We ran LAK on r2SCAN geometries on a Zn atom (neighbours O at 1.93, 1.98 and 1.98 Å; nearest metal Ga at 2.85 Å; 1.85 Å from the defect) with the most spin in its sphere at an O vacancy (charge +1; the missing O was bonded to 1 In, 1 Ga and 1 Zn; nearest metals Zn at 1.8 Å, In at 1.9 Å, Ga at 2.4 Å, Zn at 3.0 Å and In at 3.3 Å) in amorphous In-Ga-Zn oxide (In:Ga:Zn = 2:1:2) (remark: not checked against measurements; a learned potential made the glass; the isotropic part lacks core polarization; this form is never the stable one in HSE06) and found that its isotropic ⁶⁷Zn hyperfine coupling is 284 MHz, its principal ⁶⁷Zn hyperfine value (smallest in size) is 273 MHz, its principal ⁶⁷Zn hyperfine value (middle in size) is 275 MHz and its principal ⁶⁷Zn hyperfine value (largest in size) is 304 MHz.
When a Zn atom (neighbours O at 1.88 and 1.92 Å; nearest metal Zn at 2.70 Å; 1.5 Å from the defect) with the most spin in its sphere at an O vacancy (charge +1; the missing O was bonded to 1 Ga and 2 Zn; nearest metals Zn at 1.5 Å, Zn at 1.8 Å, Ga at 2.9 Å, Zn at 3.0 Å and Zn at 3.5 Å) in a-Ga-Zn-O (cation ratio Ga:Zn = 1:5) is calculated with HSE06 on r2SCAN geometries (remark: not checked against measurements; a learned potential made the glass; it may ionize in a larger cell; the isotropic part lacks core polarization; this form is never the stable one in HSE06), the isotropic ⁶⁷Zn hyperfine coupling is 511 MHz, the principal ⁶⁷Zn hyperfine value (smallest in size) is 500 MHz, the principal ⁶⁷Zn hyperfine value (middle in size) is 502 MHz and the principal ⁶⁷Zn hyperfine value (largest in size) is 530 MHz.
We ran r2SCAN meta-GGA on a Zn atom (neighbours O at 1.91, 1.91 and 1.92 Å; H at 1.80 Å; nearest metal Zn at 2.84 Å; 1.8 Å from the defect) at an O vacancy holding two H (charge +1; as two H on metals; the missing O was bonded to 1 In and 3 Zn; nearest metals In at 1.9 Å, Zn at 2.1 Å, Zn at 2.2 Å, Zn at 2.4 Å and In at 3.3 Å) in a-In-Zn-O (cation ratio In:Zn = 1:3) (remark: a learned potential made the glass; the structure isn't a minimum in HSE06; the isotropic part lacks core polarization; this form is never the stable one in HSE06) and found that its isotropic ⁶⁷Zn hyperfine coupling is -31.6 MHz, its principal ⁶⁷Zn hyperfine value (smallest in size) is -18.4 MHz, its principal ⁶⁷Zn hyperfine value (middle in size) is -33.9 MHz and its principal ⁶⁷Zn hyperfine value (largest in size) is -42.5 MHz.
When a Zn atom (neighbours O at 2.00, 2.01, 2.01 and 2.02 Å; nearest metal Zn at 3.09 Å; 4.97 Å from the defect) at an O vacancy (charge +1; the missing O was bonded to 1 Ga and 3 Zn; nearest metals Ga at 1.7 Å, Zn at 1.8 Å, Zn at 2.6 Å, Zn at 2.6 Å and Zn at 3.5 Å) in a-Ga-Zn-O (cation ratio Ga:Zn = 1:2) is calculated with LAK on r2SCAN geometries (remark: not checked against measurements; a learned potential made the glass; the isotropic part lacks core polarization; this form is never the stable one in HSE06), the isotropic ⁶⁷Zn hyperfine coupling is 11.5 MHz, the principal ⁶⁷Zn hyperfine value (smallest in size) is 10.7 MHz, the principal ⁶⁷Zn hyperfine value (middle in size) is 10.9 MHz and the principal ⁶⁷Zn hyperfine value (largest in size) is 13.1 MHz.
We ran HSE06 on r2SCAN geometries on a Zn atom (neighbours O at 1.94, 1.97, 1.98 and 2.00 Å; nearest metal Zn at 2.94 Å; 2.9 Å from the defect) at interstitial H (charge 0; as H on metal; nearest metals Zn at 2.0 Å, Zn at 2.1 Å, Ga at 2.8 Å, Zn at 2.9 Å and Ga at 3.0 Å) in amorphous In-Ga-Zn oxide (In:Ga:Zn = 2:2:1) (remark: a learned potential made the glass; the isotropic part lacks core polarization; this form is never the stable one in HSE06) and found that its isotropic ⁶⁷Zn hyperfine coupling is -3.9 MHz, its principal ⁶⁷Zn hyperfine value (smallest in size) is -3.8 MHz, its principal ⁶⁷Zn hyperfine value (middle in size) is -4.0 MHz and its principal ⁶⁷Zn hyperfine value (largest in size) is -4.0 MHz.
When a Zn atom (neighbours O at 1.99, 1.99, 2.00 and 2.05 Å; H at 1.96 Å; nearest metal Ga at 2.77 Å; 1.96 Å from the defect) at an O vacancy holding two H (charge +1; as two H on metals; the missing O was bonded to 4 Zn; nearest metals Zn at 1.8 Å, Zn at 1.9 Å, Zn at 1.9 Å, Zn at 2.1 Å and Ga at 3.5 Å) in a-In–Ga–Zn–O with cation ratio In:Ga:Zn = 5:1:6 is calculated with r2SCAN meta-GGA (remark: a learned potential made the glass; the structure isn't a minimum in HSE06; the isotropic part lacks core polarization; this form is never the stable one in HSE06), the isotropic ⁶⁷Zn hyperfine coupling is -10.8 MHz, the principal ⁶⁷Zn hyperfine value (smallest in size) is -6.8 MHz, the principal ⁶⁷Zn hyperfine value (middle in size) is -9.1 MHz and the principal ⁶⁷Zn hyperfine value (largest in size) is -16.6 MHz.
We ran r2SCAN meta-GGA on a Zn atom (neighbours O at 1.93, 2.04 and 2.08 Å; H at 1.82 Å; nearest metal Zn at 2.84 Å; 1.69 Å from the defect) at an O vacancy holding one H (charge 0; as H on metal; the missing O was bonded to 1 In, 1 Ga and 2 Zn; nearest metals Zn at 1.7 Å, Zn at 1.9 Å, Ga at 2.2 Å, In at 2.3 Å and Zn at 2.8 Å) in a-In–Ga–Zn–O with cation ratio In:Ga:Zn = 1:3:6 (remark: not checked against measurements; a learned potential made the glass; it may ionize in a larger cell; the isotropic part lacks core polarization; this form is never the stable one in HSE06) and found that its isotropic ⁶⁷Zn hyperfine coupling is 143 MHz, its principal ⁶⁷Zn hyperfine value (smallest in size) is 135 MHz, its principal ⁶⁷Zn hyperfine value (middle in size) is 140 MHz and its principal ⁶⁷Zn hyperfine value (largest in size) is 154 MHz.
When a Zn atom (neighbours O at 1.89, 1.93 and 1.99 Å; nearest metal Ga at 2.91 Å; 2.24 Å from the defect) at an O vacancy (charge +1; the missing O was bonded to 2 In, 1 Ga and 1 Zn; nearest metals In at 2.0 Å, Zn at 2.2 Å, Ga at 2.3 Å, In at 2.8 Å and Zn at 3.2 Å) in glassy InGaZnO4 is calculated with LAK on r2SCAN geometries (remark: not checked against measurements; a learned potential made the glass; it may ionize in a larger cell; the isotropic part lacks core polarization; this form is never the stable one in HSE06), the isotropic ⁶⁷Zn hyperfine coupling is 51.8 MHz, the principal ⁶⁷Zn hyperfine value (smallest in size) is 45.2 MHz, the principal ⁶⁷Zn hyperfine value (middle in size) is 47.9 MHz and the principal ⁶⁷Zn hyperfine value (largest in size) is 62.4 MHz.